Within r²SCAN+U and HSE06, LiLa$_2$MoO$_6$ (space group P2$_1$/c, #14) is found to have an ε$_∞$ of 4.67, an ε$_{ion}$ of 23.7, a real part of the refractive index of 2.16, a n$_{max}$ − n$_{min}$ of 0.068, a below-gap reflectance of 0.135 and an electronic polarisability of 16.6 Å³ per formula unit.

Within HSE06, NaNbSe2 (space group P63/mmc) is found to have an ε$_∞$ of 11.6, a real part of the refractive index of 3.41, a n$_{max}$ − n$_{min}$ of 1.384, a below-gap reflectance of 0.299 and an electronic polarisability of 15.2 Å³ per formula unit.

Within HSE06, RbSc(SeO$_3$)$_2$ (space group P6$_3$mc, #186) is found to have an ε$_∞$ of 2.97, a real part of the refractive index of 1.72, a n$_{max}$ − n$_{min}$ of 0.205, a below-gap reflectance of 0.070 and an electronic polarisability of 15.9 Å³ per formula unit.

Within HSE06, Bi$_2$OSF$_2$ (space group Pmc2$_1$, #26) is found to have an ε$_∞$ of 5.64, a real part of the refractive index of 2.37, a n$_{max}$ − n$_{min}$ of 0.355, a below-gap reflectance of 0.166 and an electronic polarisability of 14.8 Å³ per formula unit.